First-principles data

Within r2SCAN-D4//ωB97X-D3(BJ), the precursor complex for gas-phase protolysis, SnCl2 + CH3C(O)OH → Sn(CH3C(O)O)Cl + HCl (singlet) (remark: not checked against measurements) is found to have an enthalpy at 298 K with respect to the infinitely separated reactants of -94.1 kJ mol⁻¹.

The reaction SnH3* → SnH2* + H* (decomposition of an adsorbed fragment; the group's H moves to a surface Si atom that is three or more bonds from its site, and its Sn atom bonds to a surface Si atom that is two bonds from its site) at the two atoms of one dimer (Si-SnH3 and Si-H) on otherwise clean pseudomorphic Si0.5Ge0.5(001)-2×1 on Si (−2.0% in-plane strain) (2.36 nm² cell) was studied in HSE06-D3(BJ)//r2SCAN+rVV10 (remark: r2SCAN+rVV10 missed its lab check on barriers; a state with two lone dangling bonds may have a lower, spin-polarized form; one random arrangement of the alloy), where its activation barrier equals 0.34 eV and its reverse activation barrier E_a(rev) equals 1.32 eV.

CaO in the rock-salt structure with Zn occupying 2 of the 16 Ca sites in the cell (one quasi-random cell, stress-free, space group Fmmm, pseudocubic axes a ≤ b ≤ c) was studied in DFT (LDA) (remark: not checked against measurements), where its unit cell parameter a equals 4.648 Å, its b-axis length equals 4.648 Å, its lattice constant c equals 4.649 Å, its volume per f.u. equals 25.10 Å^3 and its largest departure of a unit-cell angle from 90° equals 0.1 °.

Hf on Si's site next to P on Si's site in α-quartz SiO2 in P3221 (charge 0, spin 1/2, about C1 symmetry, nucleus: Hf with 5 O at 1.91 to 2.82 Å, part of the defect, 3.17 Å from the atom with the most spin) was studied in DFT-HSE06 (remark: this charge is never the stable one; the isotropic part lacks core polarization), where its isotropic hyperfine coupling constant of ¹⁷⁷Hf equals 3.16 MHz and its ¹⁷⁷Hf dipolar HFC A_dip (A∥ = A_iso + 2A_dip) equals 0.22 MHz.

Within r2SCAN on HSE06 geometries, a defect pair of a Ti dopant on a Hf site and a La dopant on a Hf site in hafnon (hafnium(IV) silicate) (charge +1, spin 1, about C1 symmetry, nucleus: O with 1 Si at 1.66 Å and 2 Hf at 2.20 to 2.29 Å, 8.21 Å from the atom with the most spin) (remark: the sign means little, as η is near 1) is found to have a ¹⁷O quadrupolar coupling constant C_Q of 3.95 MHz.

Within r2SCAN+rVV10, the reaction O-H* + O-SiH(NMe2)2* → (O)2SiH(NMe2)* + HNMe2 (later ligand exchange; following O-H* + SiH(NMe2)3 → O-SiH(NMe2)2* + HNMe2; the grafted Si is bonded to one O of the surface) on Si(100)-(2×1), with one OH and one H on each dimer, and every OH on the same side of the row (1.18 nm² cell) (remark: its k-points omit Γ, so the gap may be too wide) is found to have a highest occupied level of the slab relative to the vacuum level before the reaction of -4.54 eV and a vacuum-referenced LUMO level of the slab prior to the reaction of -3.00 eV.

In diffusion via vacancies in vanadium(III) nitride in P-6m2, no. 187 (on V's site, paired with a vacancy of V) was studied in DFT-r2SCAN (remark: a structure wasn't relaxed in its final electronic state), where its Bader charge on In at the saddle point equals 1.53 e, its In magnetic moment at the saddle point equals 0.04 μB, its relaxation volume ΔV_rel at the transition state equals 9.2 Å^3, its shortest In-N interatomic distance at the saddle point equals 2.14 Å and its shortest In-V interatomic distance at the saddle point equals 2.67 Å.

Bi_6 on clean β-Si3N4(0001) (lowest heaped or upright form) was studied in r2SCAN+rVV10 (remark: the surface is metastable, as it has a lower form), where its minimum intra-cluster Bi-Bi bond length equals 3.00 Å, its shortest distance to a surface N atom equals 2.19 Å, its net Bader charge of the cluster equals 2.28 e, its total Hirshfeld spin moment of the cluster equals 0.0 μB and its cluster–support adhesion energy, E_adh (gas-phase cluster fixed in the adsorbed geometry as reference, positive for binding) equals 13.20 eV.